ScInO₃ (space group R3c) by MACE-MPA-0 (machine-learned potential) => atomic volume 12.6 Å³/atom
Al₃Cu (space group P4/mmm) by MACE-MPA-0 (machine-learned potential) => atomic volume 15.1 Å³/atom